Calculated properties

Q: What does DFT-PBEsol give for TiCeBa₂O₆ (space group Fm3̄m, #225)?
A: The bulk elastic modulus is 148 GPa.